Calculated properties

Sc-substituted polar orthorhombic Hf0.5Zr0.5O2 with Sc on 12.5% of cation sites and 3.12% of the O sites vacant to compensate it (zero stress, single Hf14Zr14Sc4O62 SQS, homogeneous polarization switching via Pbcm, O ions crossing the cation planes) was studied in LDA (remark: not checked against measurements), where its polarization reversal barrier equals 179.7 meV per formula unit, its energy of the switched state referenced to the as-built state, dopants staying on the same sites equals 17.3 meV per formula unit and its Ps = ΔP/2 along the c axis equals 76.0 μC/cm2. Within RPBE on rescaled r2SCAN geometries, a freestanding [100]-oriented nanowire, 0.95 nm in diameter, of TiSi2 (#70) (a shortest and c longest, Ti8Si16 per period, 24 atoms in total) (remark: partly reconstructed from the ideal cut; functionals differ widely on its moments; its moments gain little, and may vanish with more k-points) is found to have a density of states at the Fermi level of 0.629 states/(eV atom). Within B2GP-PLYP-D3(BJ)//ωB97X-D3(BJ), the gas-phase dissociative ionization e⁻ + AlCpH → AlH⁺ + Cp + 2 e⁻ (remark: not checked against measurements) is found to have a thermodynamic threshold (T = 0 K) of 10.26 eV. Within harmonic transition-state theory on optB88-vdW//rev-vdW-DF2, the reaction SiH3OC(CH3)(CHC(CH3)(O))* → SiH2OC(CH3)(CHC(CH3)(O))* + H* on Sc/Si-terminated ScSi(010) (axes c < a < b) (remark: the same calculation in rev-vdW-DF2 missed its lab check on barriers; it probably has a faster way to split) is found to have a log₁₀ of the surface reaction probability per collision from the gas phase at 300 °C of 0.0. The band of the bend of OH bonded to two Hf (the higher in wavenumber of 2 such; 2 modes per cell) at the reacting site before the step O-H* + HfBr4 → O-HfBr3* + HBr on hydroxylated monoclinic HfO2(-111) with terminal and bridging OH densities of 2.3 and 2.3 nm⁻² respectively (1.3 nm² surface cell) was studied in rev-vdW-DF2 (remark: not checked against measurements), where its absolute IR intensity A per cell (E-field perpendicular to the surface) equals 1.5 km/mol. Within r2SCAN+rVV10, single In atom on freestanding 1H-MoS2 monolayer with one S vacancy in the top S layer (adsorbed from below) is found to have a QB(In) of 0.73 e, a Hirshfeld magnetic moment of In of 0.01 Bohr magnetons, a total magnetisation of 1 Bohr magnetons and a shortest In-S distance of 2.84 angstrom. Within transition-state theory on ωB97M-V//r2SCAN+rVV10 with a CCSD(T) cluster correction, the etch step (*O)SiF3 + HF(g) + NH3(g) → *OH + NH3(g) + SiF4(g) (HF breaking the last Si-O back bond, with NH3 as the proton's relay; once the site has reacted with 2 HF) on a-SiO2, surface OH number density = 4.1 per nm² (Si site with initial d(Si–F) = 1.56, 1.57, 1.57 Å and d(Si–O) = 1.60 Å, 1.45 nm² supercell) (remark: r2SCAN+rVV10 missed its lab check on barriers; one patch of a glass that a learned potential made; one site of one small amorphous model; the products lie above the transition state; the surface is metastable, as it has a lower form) is found to have a log10 of the rate constant (s⁻¹) from an intermediate at 25 °C of 5.3, a log10 of the rate constant (s⁻¹) from an intermediate at 250 °C of 8.8 and a log10 of the rate constant (s⁻¹) from an intermediate at 600 °C of 10.8. Within a collision-limit estimate on PBE0-D3(BJ), the gas-phase reaction AuMe3(vtms) → AuMe3 + SiMe3(vinyl) (vtms: vinyltrimethylsilane) (remark: not checked against measurements; at the collision or kT/h limit) is found to have a log₁₀ of the upper-bound high-pressure-limit rate coefficient in s⁻¹ at 400 °C of 13.1. an isolated neutral He–B atom pair (most stable electronic state found, E = 0 for the dissociated atoms) was studied in scalar-relativistic PBE0 (remark: not checked against measurements), where its interaction potential at an internuclear distance of 0.6 Å equals 23.76 eV, its interaction potential at an internuclear distance of 0.7 Å equals 13.67 eV, its interaction potential at an internuclear distance of 0.8 Å equals 8.330 eV, its interaction potential at an internuclear distance of 0.9 Å equals 5.493 eV, its interaction potential at an internuclear distance of 1 Å equals 3.768 eV and its interaction potential at an internuclear distance of 1.1 Å equals 2.737 eV. the reaction cyclo[C(CHCH)CCHCHCHCH]* → cyclo[C(CCH)CCHCHCHCH]* + H* on Ru(10-15) was studied in optB88-vdW//rev-vdW-DF2 (remark: not checked against measurements), where its reaction energy with each species adsorbed separately equals -0.39 eV. The reaction AsH3(g) → AsH2* + H* (dissociative adsorption) at the two atoms of one dimer (bare Si and bare Si) on otherwise H-covered Si(001)-2×1 (2.36 nm² cell) was studied in transition-state theory on HSE06-D3(BJ)//r2SCAN+rVV10 with a ωB97M-V cluster correction (remark: r2SCAN+rVV10 missed its lab check on barriers), where its decadic logarithm of the rate per available site in 1/s, from the gas phase over the barrier, at 1 Torr and 400 °C equals 3.3, its decadic logarithm of the rate per available site in 1/s, from the gas phase over the barrier, at 1 Torr and 600 °C equals 3.2, its decadic logarithm of the rate per available site in 1/s, from the gas phase over the barrier, at 1 Torr and 800 °C equals 3.1, its decadic logarithm of the rate per available site in 1/s, from the gas phase over the barrier, at 1 Torr and 1000 °C equals 3.1, its base-10 logarithm of the rate constant (s⁻¹) at 400 °C, with the adsorbed state as the initial state equals 7.6 and its base-10 logarithm of the rate constant (s⁻¹) at 600 °C, with the adsorbed state as the initial state equals 8.8. Within ωB97M-V//ωB97X-D3(BJ), the gas-phase dissociative ionization e⁻ + AsMe2(NCO) → AsMe2⁺ + NCO + 2 e⁻ (remark: not checked against measurements) is found to have a thermodynamic threshold (T = 0 K) of 11.25 eV. the gas-phase dissociation ZrCl4(NMe3)⁻ → ZrCl4⁻ + NMe3 was studied in ωB97M-V//ωB97X-D3(BJ) (remark: not checked against measurements), where its reaction energy for dissociation at 0 K equals 0.70 eV. Within B2GP-PLYP-D3(BJ)//ωB97X-D3(BJ), gaseous Si(SiCl3)Cl (name: chloro(trichlorosilyl)silicon) (remark: not checked against measurements) is found to have an E(neutral) − E(anion) with both at the neutral equilibrium geometry of 1.90 eV, an EA_ad of 2.30 eV and a VDE of the anion of 2.59 eV. near-interface N_O in a-SiO2/a-InGaZnO4 (model 2) (at a depth of 1.8 Å in amorphous SiO2 from interface 1) was studied in TASK (remark: one site in one model; the same calculation in HSE06 missed its lab check), where its (+2/+1) charge transition level above the VBM of amorphous InGaZnO4 equals 0.00 eV, its (+1/0) charge transition level above the VBM of amorphous InGaZnO4 equals 0.36 eV and its (0/-1) charge transition level above the VBM of amorphous InGaZnO4 equals 1.62 eV. [Ge(OH)4](aq) + C2H5NO2(aq) = [Ge(C2H4NO2)(OH)3](aq) + H2O (ligand, in any protonation state: acetohydroxamate) was studied in r2SCAN-D4/SMD//B3LYP-D4 with no outer waters (remark: not checked against measurements, and ωB97M-V/SMD's mean absolute error on binding constants is 8.1 log units), where its log10 equilibrium constant (25 °C) equals 3.0. An O atom (bonded to 3 Hf at 2.07 to 2.31 Å and 1 Ti at 2.67 Å; bonded to the added Ti; 1.6 Å into the amorphous HfO2 from the interface) at Ti on Hf's site (charge -4; spin moment 2 μB; at the interface) in a stack of a-HfO2/a-SiO2 stack was studied in HSE (remark: one small model of the interface; includes a wider rearrangement of the stack; atoms move off their sites), where its ground-state intrinsic atomic orbital charge q_IAO of O equals -0.85 e. Within r2SCAN+rVV10, the reaction C (adatom) + Si (top layer) → C (top layer) + Si (adatom) (an adatom's exchange into the top layer) on 2×1-reconstructed clean Si(001) (2.36 nm² supercell) is found to have a change in activation barrier due to zero-point energy of -0.03 eV and a zero-point energy correction to the reaction energy of -0.01 eV. Within transition-state theory on optB88-vdW//r2SCAN+rVV10, the reaction [C4H10O3P]H* + Hf(OtBu)4 → [C4H10O3P]Hf(OtBu)3* + tBuOH (Hf(OtBu)4 = tetrakis(tert-butoxo)hafnium) at a full inhibitor layer of butylphosphonic acid (bound by BuPO3H2 → PC4H10O3* + ½ H2; 5.4 per nm²) on clean W(110) (A = 1.48 nm², P = 10 Pa) (remark: not checked against measurements; a lower path may exist; from a constrained structure, not a true saddle; the final products' energy is unknown; with estimated vibrations) is found to have a common logarithm of the net per-site reaction rate in s⁻¹ at 150 °C, competition from other reactions ignored of -67.9, a common logarithm of the net per-site reaction rate in s⁻¹ at 250 °C, competition from other reactions ignored of -56.4 and a common logarithm of the net per-site reaction rate in s⁻¹ at 350 °C, competition from other reactions ignored of -48.5. Within PBE0-D3(BJ)/SMD//B3LYP-D4, the neutral hydrolysis of the Ge–H bond of SiGe in aqueous media (cluster model: Ge(SiH3)2F–H) (associative pathway in pure water, 3 extra explicit H2O) (remark: this method missed its lab check; the change with temperature is unreliable; ωB97M-V's barriers for Ge and SiGe are far above those from measured etch rates) is found to have a log10(k_Eyring/s⁻¹) per bond at 80 °C in pure water of -6.5 and a log10(k_Eyring/s⁻¹) per bond at 160 °C in pure water of -4.5. Within HSE06-D3//r2SCAN+rVV10, acetylacetone (enol) adsorbed on fluorinated rutile TiO2(110), with 5.2 terminal F and 5.2 bridging F per nm² (adsorbed without dissociation, 0.87/nm²) (remark: not checked against measurements; the program warned about an electronic state; the gap nearly closes, so it's sensitive to the cell and method; depends on the slab's thickness; the surface is metastable, as it has a lower form) is found to have an adsorption energy E_ads (negative = exothermic) of -0.58 eV. Within HSE06 on r2SCAN geometries, a Zn atom (bonded to 5 O; 3.75 Å from the defect) at an O vacancy (charge +2; the missing O was bonded to 3 In and 1 Zn; nearest metals Zn at 1.7 Å, In at 2.6 Å, In at 2.7 Å, In at 2.8 Å and Zn at 3.2 Å) in indium zinc oxide (amorphous, 1 In per 3 Zn) (remark: such values missed their lab check; a learned potential made the glass; includes a lasting rearrangement of the glass) is found to have a zinc-67 quadrupolar coupling C_Q of 20.3 MHz. Within HSE06//r2SCAN+rVV10, reconstructed bare β-Si3N4(0001) after substitution of Cl for N (2.0 N sites per nm², 3 Cl per site) (1.50 nm² supercell) (remark: a rebuilt layer, which a real surface needn't reach) is found to have an energy of the highest occupied electronic state in the slab's upper half, with the vacuum level at zero of -7.67 eV and a CBM of the slab's upper half vs. vacuum of -1.80 eV. the gas-phase reaction Hf(NMe2)(OiPr)3 → Hf(NMe2)(OiPr)2 + OiPr was studied in a collision-limit estimate on ωB97M(2)//PBE0-D3(BJ) (remark: not checked against measurements), where its log₁₀ of the upper-bound high-pressure-limit rate coefficient in s⁻¹ at 200 °C equals -35.4, its log₁₀ of the upper-bound high-pressure-limit rate coefficient in s⁻¹ at 300 °C equals -25.7 and its log₁₀ of the upper-bound high-pressure-limit rate coefficient in s⁻¹ at 400 °C equals -18.9.